Within rev-vdW-DF2, NH adsorbed on the Mo(110) surface with 12.5 preadsorbed NH per nm² (simulation cell of 1.12 nm² in the surface plane) (remark: the layer rearranges into a higher form than its reference, and a lower one may exist) is found to have a smallest bond length between N of the adsorbate and Mo of the surface of 2.12 Å and a nitrogen–hydrogen bond length in the adsorbate of 1.03 Å.